DSH gives As substituting for P (site 1 of 6) in InAlP2 (space group Cm) (1 in 18) a theoretical widest gap near the Fermi level of 2.394 eV and a theoretical gap between filled and empty levels of 2.394 eV. As measured, Al0.5In0.5P (alloy, F-43m) has a smallest direct gap of 2.61 eV (film, 6e+17 carriers per cm³, p-type cladding layer in laser structure, photoreflectance).

optB88-vdW gives a Br substitutional on S (Br_S) (site 3 of 4) in tantalum rhenium sulfide TaReS4 (space group P-1) (1 out of 24) a density of states within about 0.4 eV of the Fermi level of 0.274 states/eV per atom.

LDA predicts that the (001) surface plane of Sr-Ga compound Sr2Ga3 (space group Cmcm) (6.5 Å slab) has a density of states within about 0.2 eV of the Fermi level of 0.736 states/eV per atom.

PBEsol predicts that Fe (space group Fm-3m) has a density of states within about 0.2 eV of the Fermi level of 1.643 states/eV per atom, a mean Fermi velocity of 3.715 10⁵ m/s and a spin polarisation near the Fermi level of -8.72 %.

SOGGA predicts that MgCdSn8Te10 (space group P4/m) has a volume of 30 Å³/atom.

optB88-vdW gives a neutral Bi vacancy (V_Bi) in lead bismuth sulfide PbBi2S4 (space group R-3m) (vs. pure elements, 28 atoms/cell) (remark: doubtful: it includes the strain energy of another functional's geometry) a defect formation energy of 4.0 eV.

r2SCAN predicts that a neutral Mg-on-La antisite (Mg_La) in ordered Mg0.5Zn0.5La (space group Fm-3m) (simulation box of 32 atoms) has a mean outward shift of the defect site's first shell of neighbours of -0.123 Å and a largest shift of a host atom of 0.148 Å.

HSE06 gives a neutral Mo vacancy (V_Mo) (site 1 of 2) in tungsten molybdenum aluminum nitride WMo2AlN4 (space group P3m1) (vs. pure elements, 32 atoms/cell) (remark: doubtful: it includes the strain energy of another functional's geometry) a defect formation energy of 0.6 eV.

HSE06 predicts that Fe substituting for Rh (next to 5 Pt and 7 Rh) in Rh7Pt5 (space group C2/m) (1 in 21) (remark: doubtful) has a substitution energy of -3.5 eV.

r2SCAN gives the (110) surface of Fe3Co2 (space group P4/mmm) (7.9 Å film) a work function of 4.9 eV.

HSE12s+SOC gives a 2D form of Y2CI2 (space group P-3m1) (3-layer slab) a theoretical smallest direct gap of 1.552 eV and a hole mass (harmonic mean over directions) of 0.286 m_e.

LDA gives Sn2CdSeTe2 (space group C2) a density of states within about 0.4 eV of the Fermi level of 0.241 states/eV per atom.